## Bi2O2Te0.625Se0.375 (I4/mmm), random alloy
DFT-HSE06 results
remark: The cell didn't keep the structure that is given, since the atoms of one kind of site moved 0.09 Å together, so its values are those of a distorted form
computed minimum direct band gap over the sampled k-points: 1.88 eV

## ZrTeS (#164), randomly substituted solid solution
DFT-HSE06 results
computed minimum direct band gap over the sampled k-points: 1.26 eV

## PtSe1.771S0.229 (P-3m1), random alloy
DFT-HSE06 results
computed minimum direct band gap over the sampled k-points: 0.97 eV